DFT (LDA) predicts that the (010) surface of La2InGe in Amm2 (13.9 Å film) has an average DOS within approximately ±0.2 eV of the Fermi level of 1.013 states/eV per atom.
r²SCAN+rVV10 predicts that a lead-for-yttrium substitution in YScCS in #160 (1-in-13 replacement) has a ΔE_sub of 4.56 eV.